Simulation summary

bare Cu(111) surface, Sn atom (bonded to 4 N, and to 2 Cu of the surface) of intact adsorbed Sn(NMe2)4, adsorption density 0.67 nm⁻² by r2SCAN ΔSCF on r2SCAN+rVV10 geometries (remark: its lab check passed, but had no case like this; partly dissociated, with a bond stretched by over 18%; its calibration, in a metal, may not carry over; at best metastable, as a reacted form is lower) -> Sn 3d5/2 core-level binding energy (CLBE, Fermi-level reference, aligned to one measured peak) 485.09 eV
bare, unpassivated (001) surface of the C54 polymorph of TiSi2, Sn atom (in Cl2Sn; bonded to 2 Cl, and to 2 Si and 2 Ti of the surface) of reacted SnCl4 (split into Cl2Sn (on Si and Ti) and 2 × Cl (on Ti)), adsorption density 0.64 nm⁻² by r2SCAN ΔSCF on r2SCAN+rVV10 geometries (remark: its lab check passed, but had no case like this; the thin slab distorts; the surface is metastable, as it has a lower form; its calibration, in a metal, may not carry over; other products may be lower) -> Sn 3d5/2 core-level binding energy (CLBE, Fermi-level reference, aligned to one measured peak) 485.30 eV
amorphous Al2O3 on amorphous InGaZn4O7, added Sn atom (bonded to 4 O at 2.09 to 2.44 Å; 6.7 Å into the amorphous InGaZn4O7 from the interface) at Sn on Zn's site with added H (charge +1; 6.2 Å into the amorphous InGaZn4O7 from the interface) in a stack by PBEsol ΔSCF on HSE06 geometries (remark: atoms' shifts narrowly missed their lab check; one small model of the interface; includes a wider rearrangement of the stack) -> Sn 3d5/2 core-electron binding energy (CEBE) relative to E_v of amorphous InGaZn4O7, after one-point calibration to experiment 484.85 eV